DFT results

| formula | symmetry | functional | remark | electron effective mass [m₀] |
|---|---|---|---|---|
| ordered Sc0.5In0.25Ga0.25N | No. 166 | DFT-r2SCAN | - | 0.62 |
| Al5As3Se3 | No. 25 | DFT (LDA) | - | 0.29 |
| Ba3Sc2Cu2O5S2 | No. 139 | r2SCAN+D3(BJ)-ATM | - | 0.46 |
| Ba3Ga2O6 | No. 139 | mBJ | - | 0.51 |
| SrTiNb2O8 | No. 12 | HSE12s | - | 1.19 |
| ordered AlP0.2Sb0.8 | No. 82 | vdW-DF-cx | doubtful | 0.33 |
| Sr2ZnNBi | No. 11 | DFT-r2SCAN | doubtful | 0.64 |
| MgGeAs2 | Pna21 | vdW-DF-cx | - | 0.07 |
| IrPTe | P213 | r2SCAN+D3(BJ)-ATM | - | 0.63 |
| ordered ZnGe0.5Si0.5As2 | No. 82 | DFT-r2SCAN | - | 0.18 |
| SnSi2Ge3 | No. 44 | DFT-HSE06 | - | 0.26 |
| ordered Cs0.25K0.25Rb0.5MgP | No. 107 | vdW-DF2 | - | 0.17 |
| CaMnBr6 | No. 5 | rVV10 | - | 1.10 |
| ordered Mg0.2Zn0.8Se0.4Te0.6 | No. 160 | rev-vdW-DF2 | - | 0.10 |
| RbTaOI4 | No. 5 | HSE06+D3(BJ) | doubtful | 1.34 |
| Te5Se3O16 | No. 6 | r2SCAN+D4 | - | 0.98 |
| BaSrCdMoO6 | No. 216 | DFT-PBEsol | - | 1.93 |
| PbAl2SnO6 | No. 38 | OFR2 | - | 0.60 |
| Rb2ZnI3Cl | No. 71 | DFT-PBEsol | - | 0.43 |
| K2TeBr3Cl3 | Cm | DFT-PBEsol | doubtful | 0.68 |
| K3ScNb2O8 | P-3m1 | SCAN+rVV10 | - | 1.02 |
| SnGe2STe2 | No. 156 | DFT-r2SCAN | - | 0.23 |
| CsLaPbF6 | No. 143 | DFT-PBEsol | doubtful | 1.57 |
| GaAsO3 | No. 160 | HLE16 | - | 0.39 |
| K2HgTe2 | No. 139 | rMGGAC | - | 0.41 |
| FrFeF6 | No. 148 | DFT-r2SCAN | doubtful | 6.42 |
| YTl2BiSe3S | No. 6 | DFT-PBEsol | - | 0.19 |
| Ag2HfBr4Cl2 | C2/m | rVV10 | doubtful | 0.64 |
| Lu3CuO6 | No. 2 | r2SCAN+D4 | - | 1.68 |
| Al2TeSe4 | No. 87 | DFT-r2SCAN | - | 0.72 |
| CdBe6S7 | No. 160 | r2SCAN+rVV10 | - | 0.42 |
| Rb2AuCl | Cmcm | TM | doubtful: the gap is so narrow that the bands may be inverted | 0.55 |